First-principles data

r2SCAN+D3(BJ) run on Ga4Se3S (space group Cm), sheet, 1 layer (remark: doubtful) finished: valence band maximum below the vacuum level = 6.18 eV
HSE06 run on Pb2CdS3 (space group Imm2), (100) surface, 10.6 Å film finished: valence band maximum below the vacuum level = 4.74 eV